Calculated properties

We ran HSE06 hybrid DFT on Ir substituting for Co in CoCl3 (space group C2/m) (1 in 8) and found that its theoretical widest gap near the Fermi level is 2.514 eV and its theoretical gap between filled and empty levels is 2.514 eV.
We ran TASK on Nb<sub>Ti</sub> (8-fold site) in Cs<sub>4</sub>Ti<sub>3</sub>S<sub>14</sub> (space group No. 15) (1 in every 6 substituted) and found that its theoretical widest gap near the Fermi level is 1.279 eV and its theoretical gap between filled and empty levels is 0.598 eV.
When Cl<sub>i</sub><sup>0</sup> in Na<sub>2</sub>CdSnCl<sub>6</sub> (space group No. 146) (40-atom simulation cell) is calculated with HSE06 hybrid DFT, the theoretical widest gap near the Fermi level is 3.263 eV and the theoretical gap between filled and empty levels is 0.000 eV.
When As<sub>S</sub> (site 5 of 5) in Mg<sub>3</sub>Zn<sub>5</sub>S<sub>5</sub>Te<sub>3</sub> (space group No. 156) (1 in every 15 substituted) is calculated with HSE06 hybrid DFT, the theoretical widest gap near the Fermi level is 1.574 eV and the theoretical gap between filled and empty levels is 0.000 eV.
We ran r2SCAN meta-GGA on Si substituting for O in GdVO4 (space group I41/amd) (12.5% Si) and found that its theoretical widest gap near the Fermi level is 1.580 eV and its theoretical gap between filled and empty levels is 0.409 eV.
We ran DFT (PBEsol) on As<sub>Cu</sub><sup>0</sup> in K<sub>4</sub>Cu<sub>2</sub>AsSb (space group No. 38) (32-atom simulation cell) and found that its theoretical widest gap near the Fermi level is 0.478 eV and its theoretical gap between filled and empty levels is 0.478 eV.
When CaAl2O4 (space group P21/m) is calculated with HSE06 hybrid DFT, the theoretical widest gap near the Fermi level is 6.945 eV and the theoretical gap between filled and empty levels is 6.945 eV.
We ran HSE06 hybrid DFT on He<sub>i</sub><sup>0</sup> in Ca<sub>4</sub>Sn<sub>3</sub>GeN<sub>8</sub> (space group No. 166) (32-atom simulation cell) and found that its theoretical widest gap near the Fermi level is 2.688 eV and its theoretical gap between filled and empty levels is 2.688 eV.
We ran HSE06+D3(BJ) on N<sub>O</sub> (site 2 of 3) in Mg<sub>2</sub>CdSn<sub>3</sub>O<sub>6</sub> (space group No. 1) (1 in every 12 substituted) and found that its theoretical widest gap near the Fermi level is 1.240 eV, its theoretical gap between filled and empty levels is 0.706 eV, its net spin moment of the cell is 1 μB and its largest spin moment on one atom is 0.334 μB.
When ZnIn<sub>2</sub>SnO<sub>6</sub> (space group No. 146) is calculated with DFT-LDA, the theoretical widest gap near the Fermi level is 1.103 eV and the theoretical gap between filled and empty levels is 1.103 eV.
When Zn<sub>Cu</sub> in KCuTe (space group No. 194) (1 in every 8 substituted) is calculated with HSE06 hybrid DFT, the theoretical widest gap near the Fermi level is 0.901 eV and the theoretical gap between filled and empty levels is 0.000 eV.
We ran HSE06 hybrid DFT on Ga<sub>3</sub>Al<sub>3</sub>P<sub>4</sub>As<sub>2</sub> (space group No. 8) and found that its theoretical widest gap near the Fermi level is 2.122 eV and its theoretical gap between filled and empty levels is 2.122 eV.